ωB97X-D3(BJ) run on reactant complex of the gas-phase abstraction MoH2(EtCp)2 + O → MoH(EtCp)2 + OH, triplet state finished: r(Mo–H) of the scissile bond = 1.68 angstrom, Mayer bond order (MBO) of the Mo–H bond cleaved during the reaction = 0.78, r(O–H) for the bond made in the reaction = 1.94 angstrom, Mayer bond order of the O–H bond formed in the reaction = 0.07
ωB97X-D3(BJ) run on the gas-phase insertion MoHCp(CO)3 + SiF2 → Mo(SiHF2)Cp(CO)3 finished: Mo–H distance in the product (broken bond) = 3.47 angstrom, Mayer bond index for the cleaved Mo-H bond in the product = 0.00, new Mo–Si bond length in the product = 2.48 angstrom, Mayer bond order of the product's new molybdenum–silicon bond = 0.86, new Si–H bond length in the product = 1.48 angstrom, Mayer bond order of the product's new silicon–hydrogen bond = 0.95
ωB97X-D3(BJ) run on gas-phase formation of MoH₂(O)₂ and HBr from MoH(O)₂Br and H₂ by protonolysis finished: r_Mo–H (new bond in product 1) = 1.72 angstrom, MBO(Mo–H) for the new bond in the first product = 0.94, Hirshfeld partial charge on the Mo atom of the first product = 0.86 e, H-Br distance (new bond, second product) = 1.42 angstrom, second-product Mayer bond order for the newly created H–Br bond = 0.99